Calculated properties

formula	space group	case	method	result
orthorhombic sodium ruthenium oxide NaRuO3	Pnma, orthorhombic	-	r2SCAN	elongation of the Wulff shape 1.01; flatness of the minimum-surface-energy crystal shape 1.1; surface area fraction of the dominant form on the equilibrium crystal shape 26 %; ⟨γ⟩_Wulff 1.07 J/m2; E_form (5 nm NP) -1.289 eV per atom; sphericity (Wulff construction) 0.94
cubic calcium indium oxide CaIn2O4	Fd-3m, cubic	-	PBEsol	mass per unit volume 5.57 g/cc; energy relative to competing phases 7 meV/atom
HgF2	Fm-3m	-	HSE06	calculated energy band gap 2.9 eV
LiAl2PN4	Pmn21	-	r²SCAN+rVV10	formation energy per atom -1.4 eV per atom
orthorhombic silver iridium oxide AgIrO3	Pmma, orthorhombic	-	r2SCAN	calculated energy band gap 0.0 eV
Pt5SnBi	I4/mmm	(001) surface	RPBE	non-dissociative O2 adsorption energy with the RPBE functional -0.08 eV
tetragonal strontium iridium arsenide SrIr2As2	I4/mmm, tetragonal	-	r2SCAN	calculated energy band gap 0.0 eV
monoclinic Al2NiBe2GeO8	P21/c, monoclinic	-	r²SCAN+U	formation energy per atom -2.7 eV per atom